DFT results

Task: estimate the GGA-PBEsol result for monoclinic MnRu3Ir2 (#10).
Answer: mean nearest-neighbour (NN) distance of iridium for a coordination number of 12 2.667 Å and mean nearest-neighbour (NN) distance of ruthenium for a coordination number of 12 2.656 Å

Q: What does GGA-PBEsol give for monoclinic W2NiIr3Co2 (#6)?
A: The mean nearest-neighbour (NN) distance of iridium for a coordination number of 12 is 2.645 Å and the mean nearest-neighbour (NN) distance of nickel for a coordination number of 12 is 2.633 Å.